Simulation summary

1. iridium (Ir) (space group Fm$\bar{3}$m, cubic), brittle cleavage along a (111) sheet of La solutes occupying Ir lattice sites, 3.91 La per nm² or 1 per 4 primitive cells of the plane, neutral cell, cut between atomic planes 2.22 Å apart: RPBE on rescaled r2SCAN geometries (remark: not checked against measurements; may be of another magnetic state) W$_{sep}$(with La) − W$_{sep}$(pure) per La atom for rigid cleavage -1.57 eV, rigid-block cohesive strength estimated at the separation of maximum traction in r2SCAN 26.5 GPa, relative shift of the maximum traction from the pure-crystal value, estimated at the opening of maximum traction in r2SCAN -29.0 %